Simulation summary

kagome LuV6Sn6 / r²SCAN / ρλ figure of merit along the worst transport axis 47.2 ×10⁻¹⁶ Ω m²
RhIrTe4 (space group P2/m) / r²SCAN+rVV10 / ρλ figure of merit along the worst transport axis 21.4 ×10⁻¹⁶ Ω m²